DFT results

[r²SCAN+D3(BJ)] orthorhombic SnSi3CGe3 [Pmm2] (remark: doubtful: it includes the strain energy of another functional's geometry): formation energy = 0.3 eV/atom
[r²SCAN+D3(BJ)] monoclinic Hf3Pt2Se10 [C2/m]: formation energy = -1.1 eV/atom
[rSCAN] rhombohedral In2MnMoO6 [R3] (remark: doubtful: it includes the strain energy of another functional's geometry): formation energy = -1.9 eV/atom
[r2SCAN] monoclinic CdMg3Zn2Te6 [Cm]: formation energy = -0.8 eV/atom
[MACE-MPA-0 (machine-learned potential)] orthorhombic Ba2SrAu3Zn6Ga3 [Fmm2]: formation energy = -0.4 eV/atom
[r2SCAN] hexagonal Ta2VCo3 [P6_3/mmc]: formation energy = -0.2 eV/atom
[PET-OMat-S (machine-learned potential)] monoclinic Co5PtAl8 [P2/m]: formation energy = -0.6 eV/atom
[PET-MAD-S 1.6+D3(BJ) (machine-learned potential)] trigonal HfZr2S6 [P-31m]: formation energy = -1.9 eV/atom